La3GaO6 in Cmc21 was studied in r2SCAN, where its separation between the STH level and the top of the valence band equals 1.91 eV and its self-trapping energy E_ST of a hole equals 0.662 eV.